First-principles data

Crystal, Space group, System, Functional, Remark, γ_surf [J/m^2]
Cu₂TlCsCl₄ (010) surface, I222, 4.0 Å thick film, vdW-DF2, doubtful: it includes the strain energy of another functional's geometry, 0.18